hexagonal Au5Zn in P-62m, -0.5% axial strain in the [0001] direction by TM -> density of states within about 0.2 eV of the Fermi level 0.280 states/eV per atom
monoclinic MoPdTe4 in P21/c by r2SCAN meta-GGA -> volume 24.5 Å³ per atom